Simulation summary

* calcium indate in Fd-3m, no. 227, neutral O<sub>i</sub>, periodic cell with 28 atoms: DFT-PBEsol greatest distance moved by any host atom 0.701 Å